Sc₄TiAs₅ (No. 87), neutral As monovacancy (V(As)) (next to 4 Sc and 2 Ti), 40-atom cell; DFT-r2SCAN; near-Fermi-level density of states (DOS, window half-width ≈ 0.4 eV): 0.371 states/eV per atom
LaMnRuP₂ (No. 119), neutral P interstitial (Pᵢ), 25-atom cell; DFT-HSE06; near-Fermi-level density of states (DOS, window half-width ≈ 0.4 eV): 0.404 states/eV per atom
MgRuO4 (P21/c); DFT (LDA); near-Fermi-level density of states (DOS, window half-width ≈ 0.4 eV): 0.652 states/eV per atom
LuAuIn (No. 157), Ga substituting for Au (Ga(Au)) (next to 3 In and 6 Lu), 1 in 9; DFT-PBEsol; near-Fermi-level density of states (DOS, window half-width ≈ 0.4 eV): 0.349 states/eV per atom
NbW4MoC6 (P-6m2); DFT-r2SCAN; near-Fermi-level density of states (DOS, window half-width ≈ 0.4 eV): 0.263 states/eV per atom
NbCo₄Ni (No. 216), neutral Ni monovacancy (V(Ni)), 24-atom cell; AM05; near-Fermi-level density of states (DOS, window half-width ≈ 0.4 eV): 1.445 states/eV per atom; degree of spin polarisation around EF: -54.68 %; net μ_spin per cell: 17.33 μ_B; maximum spin magnetic moment on a single atom: 1.183 μ_B
Mn₂PdNiSb₂ (No. 160), vanadium substituting for Mn (4-fold site), under +2% of biaxial strain in the (0001) plane ({111} on the underlying cubic axes), 25% V; DFT (LDA); near-Fermi-level density of states (DOS, window half-width ≈ 0.4 eV): 0.528 states/eV per atom; degree of spin polarisation around EF: 57.98 %; net μ_spin per cell: 13.99 μ_B; maximum spin magnetic moment on a single atom: 3.668 μ_B
Sc₂Rh₅CuB₂ (No. 127); DFT-PBEsol; near-Fermi-level density of states (DOS, window half-width ≈ 0.4 eV): 0.490 states/eV per atom
ZrPt₆Zn₅ (No. 12), neutral Zn monovacancy (V(Zn)) (site 3 of 3), 36-atom cell; DFT-r2SCAN (remark: doubtful); near-Fermi-level density of states (DOS, window half-width ≈ 0.4 eV): 0.253 states/eV per atom
Cu₂HgSnSe₂Te₂ (No. 5); DFT-PBEsol; near-Fermi-level density of states (DOS, window half-width ≈ 0.4 eV): 0.154 states/eV per atom; G_Hill: 19.97 GPa; Young's modulus (Voigt–Reuss–Hill average): 53.59 GPa; Hill-averaged Poisson ratio: 0.342
La2Pd3ZnSn4 (C222), Sb substituting for Sn (site 1 of 3), 1 in 12; rev-vdW-DF2; near-Fermi-level density of states (DOS, window half-width ≈ 0.4 eV): 0.439 states/eV per atom
Cu₂SnTe₃ (No. 8), Mg substituting for Cu (Mg(Cu)), 1 in 10; DFT-HSE06; near-Fermi-level density of states (DOS, window half-width ≈ 0.4 eV): 0.211 states/eV per atom
Heusler NbCo₂Al (No. 225), Sn substituting for Nb (Sn(Nb)), 1 in 8; DFT-r2SCAN; near-Fermi-level density of states (DOS, window half-width ≈ 0.4 eV): 0.251 states/eV per atom; degree of spin polarisation around EF: 89.67 %; net μ_spin per cell: 15 μ_B; maximum spin magnetic moment on a single atom: 1.216 μ_B
Ca₃Mg₂Ag (No. 12), neutral Mg-on-Ca antisite (Mg(Ca)) (next to 3 Ag, 6 Ca and 5 Mg), 36-atom cell; DFT-HSE06; near-Fermi-level density of states (DOS, window half-width ≈ 0.4 eV): 0.620 states/eV per atom
La₃Ni₃Ge₂ (No. 63); DFT (LDA); near-Fermi-level density of states (DOS, window half-width ≈ 0.4 eV): 0.820 states/eV per atom
LiIrGa₂ (No. 225); rVV10; near-Fermi-level density of states (DOS, window half-width ≈ 0.4 eV): 0.410 states/eV per atom
TaVGe (No. 74); DFT-PBEsol; near-Fermi-level density of states (DOS, window half-width ≈ 0.4 eV): 0.748 states/eV per atom; G_Hill: 93.13 GPa; Young's modulus (Voigt–Reuss–Hill average): 242.7 GPa; Hill-averaged Poisson ratio: 0.303; polycrystalline longitudinal elastic wave velocity vl: 5.364 km s⁻¹; vt (polycrystal): 2.853 km s⁻¹
Ti3Pt (Pm-3n), Ag substituting for Pt, 1 in 8; r2SCAN+rVV10; near-Fermi-level density of states (DOS, window half-width ≈ 0.4 eV): 1.145 states/eV per atom
Pt₂Cu₄Al₉ (No. 146), Au substituting for Pt (Au(Pt)) (site 2 of 2), 1 in 4; DFT-r2SCAN; near-Fermi-level density of states (DOS, window half-width ≈ 0.4 eV): 0.230 states/eV per atom
Sr₂Pd₃AgBi₄ (No. 115), neutral Pd monovacancy (V(Pd)) (5-fold site), 30-atom cell; vdW-DF-cx; near-Fermi-level density of states (DOS, window half-width ≈ 0.4 eV): 0.467 states/eV per atom
HfAsP (No. 129); DFT-HSE06; near-Fermi-level density of states (DOS, window half-width ≈ 0.4 eV): 0.275 states/eV per atom
Ni₂AuGa (No. 123), neutral Au monovacancy (V(Au)), 32-atom cell; DFT-r2SCAN; near-Fermi-level density of states (DOS, window half-width ≈ 0.4 eV): 0.728 states/eV per atom
HfTa2C2 (Immm); MS-PBEl; near-Fermi-level density of states (DOS, window half-width ≈ 0.4 eV): 0.305 states/eV per atom
Ta₂Se₃Te (No. 187), Cl substituting for Se (Cl(Se)) (site 3 of 3), 1 in 18; DFT (LDA); near-Fermi-level density of states (DOS, window half-width ≈ 0.4 eV): 0.734 states/eV per atom